Computed values

clean Ru(0001), reaction Ru(C6H6)(chd) → C12H13Ru* + H* (by C-H scission; Ru(C6H6)(chd) = (benzene)(1,3-cyclohexadiene)ruthenium) at a full inhibitor layer of aniline (bound by aniline → C6H6N* + ½ H2; 1.9 per nm²), less one molecule per cell,, 1.57 nm² of surface per supercell by optB88-vdW//r2SCAN+rVV10 (remark: not checked against measurements) => reaction energy (from the separated reactants to the adsorbed products) -2.23 eV
loss of one H atom from adsorbed CH₂NH to the Mo(111) surface, leaving CH₂N* and H* by optB88-vdW//rev-vdW-DF2 (remark: not checked against measurements) => reaction energy (each species adsorbed separately) -0.32 eV